| compound | system | theory | remark | C_Q(¹⁷O) [MHz] |
|---|---|---|---|---|
| a-InGaZnO₄ (cooling rate 3 K/ps) | O atom (bonded to 1 In, 2 Ga and 1 Zn; 3.07 Å from the defect) at interstitial H (charge -1; as H on metal; nearest metals In at 1.8 Å, Ga at 1.9 Å, Ga at 2.5 Å, Ga at 2.8 Å and In at 3.8 Å) | LAK on r2SCAN geometries | such values missed their lab check; a learned potential made the glass; usually not the lowest form at this charge; includes a lasting rearrangement of the glass | -2.24 |